Formula; Symmetry; System; Theory; Remark; Result
hexagonal Hf₄AuZnC₂(112̄0); #187; film thickness 6.5 Å; r2SCAN; -; vacuum work function 3.19 eV
tetragonal CaBi₂O₆; #136; point defect v_O× (site 1 of 2), 36-atom supercell; r2SCAN+rVV10; -; "net spin magnetic moment per cell 0.000 μB; highest spin magnetic moment among all atomic sites 0.000 μB"
rhombohedral Ti₂Te₃; #148; point defect I_Te, 1 out of 18; PBEsol; -; mean density of states in a window of roughly ±0.4 eV centred on E_F 0.742 states/eV per atom
L12 Ni3Fe; Pm-3m; Pb substituting for Ni, 1 in 24; r2SCAN; doubtful; net spin magnetic moment per cell 40.11 μB
hexagonal HfPdNiAl; #187; point defect Ni_Hf× (14-fold site), 32-atom supercell; HSE06; -; mean density of states in a window of roughly ±0.4 eV centred on E_F 0.430 states/eV per atom
orthorhombic HfZr₂TiSi₈; #38; point defect Ta_Zr, with 25% tantalum; WC; -; mean density of states in a window of roughly ±0.4 eV centred on E_F 0.339 states/eV per atom
tetragonal Cd₂SSe(110); #122; film thickness 6.3 Å; vdW-DF-cx; -; calculated direct gap E_g,dir 1.780 eV
tetragonal MgCoSn; #129; -; r2SCAN; -; calculated band gap E_g 0.00 eV
orthorhombic Pd₂Ni₃GeSi₃; #38; point defect Si_Pd×, 36-atom supercell; r2SCAN; -; mean density of states in a window of roughly ±0.4 eV centred on E_F 0.363 states/eV per atom
SrN6; Fddd; (010) surface, 8.6 Å film; LDA; -; E_vac − E_VBM 5.89 eV
tetragonal CaMg₆ZnO₈; #123; point defect v_Mg× (site 1 of 3), 32-atom cell, chemical potentials of the pure elements; MACE-MPA-0+D3(BJ) (machine-learned potential); -; energy of formation 7.08 eV
tetragonal V₅Al₃(100); #139; film thickness 5.5 Å; r2SCAN; -; mean density of states in a window of roughly ±0.2 eV centred on E_F 0.879 states/eV per atom
tetragonal Ta₃VW₂; #123; -; PET-OMat-S (machine-learned potential); -; average volume per atom 16.7 Å³ per atom
triclinic AlPSSe₃; #1; point defect v_S×, 36-atom cell, chemical potentials of the pure elements; r2SCAN; -; energy of formation 1.87 eV
tetragonal Sr₂La₆Li₃Mg; #107; -; PET-OMat-S (machine-learned potential); -; "modulus of rigidity (Hill average) 11.10 GPa; Young's modulus (Voigt–Reuss–Hill average) 28.30 GPa; highest Γ-point phonon frequency of the simulation cell 289.1 1/cm; mixing energy relative to SrLa₃Mg₂ and SrLa₃Li₂ in the P4/mmm structure -1.012 meV/atom; Poisson's ratio (Hill) 0.275; polycrystalline longitudinal elastic wave velocity v_l 2.926 km/s"
tetragonal K₄InBr₅; #87; -; PBEsol; -; harmonic mean of the directional hole effective masses 0.722 m₀